With r2SCAN+rVV10, we obtain for KHBr₃ (#14) an energy of formation of -0.86 eV/atom.
In the lab, CoCl2(H2O)4 (phase not stated) shows a formation enthalpy of -1537 kJ/mol (298.15 K). With r2SCAN+U+rVV10, we obtain for CoCl₂·4H₂O (#14) an energy of formation of -1.10 eV/atom.